Computed values

CaTi4(PO4)6 (R-3), neutral Ca vacancy, Ca-rich | r2SCAN meta-GGA | defect formation energy without geometry optimisation: 11.64 eV | change in total magnetic moment: 2 Bohr magnetons
wurtzite AlN (P63mc), B on Al's site next to a vacancy of N | HSE06 hybrid DFT (remark: B_Al–v_N(-3) can rearrange into a lower defect; B_Al–v_N can rearrange into a lower defect) | pair binding energy for (B_Al–Va_N) (q = -3) from B_Al (q = 0) + Va_N (q = -2) + e⁻ (energy cost of separating the pair): 0.69 eV
Sm(SeO3)Cl (Pnma), S on Cl's site | r2SCAN with HSE06 band edges (remark: 4f levels left out) | (2+/+) level relative to the valence band maximum: 1.82 eV | (2+/+) level's depth below the conduction band minimum: 4.22 eV | (+/0) level relative to the valence band maximum: 1.85 eV | (+/0) level's depth below the conduction band minimum: 4.20 eV | (0/−) level relative to the valence band maximum: 2.59 eV | (0/−) level's depth below the conduction band minimum: 3.45 eV
tetragonal tungsten bronze Ba₃Nb₅O₁₅, (110) surface, top layer a half layer of Ba, then O | r2SCAN meta-GGA | displacement of surface barium atoms away from the middle of the slab: 0.02 Å
AlB₂Fe₂ (Cmmm, No. 65), (001) surface, top layer a half layer of AlB₂, then 2 Fe | r2SCAN meta-GGA | displacement of surface aluminum atoms away from the middle of the slab: -0.17 Å | displacement of surface boron atoms away from the middle of the slab: -0.17 Å
AcAtH₂ (P3̄m1, No. 164) | r2SCAN+rVV10 | computed electronic band gap of a single layer: 2.91 eV | computed minimum direct band gap of the monolayer: 3.37 eV | computed energy gap of an isolated layer including spin–orbit effects: 2.22 eV
AgYb (Pm3̄m, No. 221), (100) surface, top layer a half layer of Ag, then Yb | r2SCAN meta-GGA | displacement of surface silver atoms away from the middle of the slab: -0.13 Å
Al₃InN₄ (Cm, No. 8), vacant aluminum site, 2a position, fractional coordinates 0.75, 0, 0.09, equilibrated with the crystal's decomposition phases | r2SCAN with HSE06 band edges (remark: further charges may be stable) | formation energy ΔEf with the Fermi level at the center of the bandgap: 5.49 eV
BLiO₂ (I4̄2d, No. 122), zinc atom occupying a lithium lattice site | r2SCAN with HSE06 band edges (remark: further charges may be stable) | free-to-bound emission linewidth at 300 K (hole capture in charge state -1): 0.88 eV
wurtzite ZnO (P63mc), Ag on Zn's site next to S on O's site | HSE06 hybrid DFT | pair binding energy for EF at midgap (energy cost of separating the pair): 0.48 eV | pair binding energy for EF at the CBM (energy cost of separating the pair): 0.18 eV | pair binding energy for neutral pair from neutral constituents (energy cost of separating the pair): 0.61 eV
Ba₃CaIr₂O₉ (P3̄m1, No. 164), (011̄2) surface, top layer a half layer of O, then BaIr | r2SCAN meta-GGA | μ_loc (topmost Ir atoms): 0.63 Bohr magnetons
AgCuSiTe₄Zn (I4̄, No. 82), vacant copper site | r2SCAN+rVV10 with HSE06 band edges | (0/−) level relative to the valence band maximum: 0.04 eV | (0/−) level's depth below the conduction band minimum: 0.94 eV